Calculated properties

Compound	Symmetry	Theory	Remark	Energy of mixing ΔE_mix (reference states: ScHBrI and ScFBrI, both in space group R3m) [meV atom⁻¹]
monoclinic Br3FH2I3Sc3	Cm, monoclinic	B3LYP	doubtful: it includes the strain energy of another functional's geometry	-2.871